Simulation summary

Crystal; Symmetry; Functional; Heat of formation [eV/atom]
hafnium molybdenum carbide (HfMoC2); R-3m; r2SCAN; -0.5
In3TeI; Cmcm; r²SCAN+rVV10; -0.2
terbium scandium tantalum oxide (TbScTa2O8); P2; r2SCAN; -3.5
CsCl-type ThTe; -; PBEsol; -1.1
Ca2Pd4Zn3Al3 intermetallic; P6/mmm; r²SCAN+rVV10; -0.7
gallium hafnium tantalum nitride (GaHfTa2N2); P63/mmc; r2SCAN; -1.1
sodium holmium titanium oxide (NaHoTi2O6); Pmn21; PBEsol; -3.1
La2GaAl2Sn; Imm2; r2SCAN; -0.7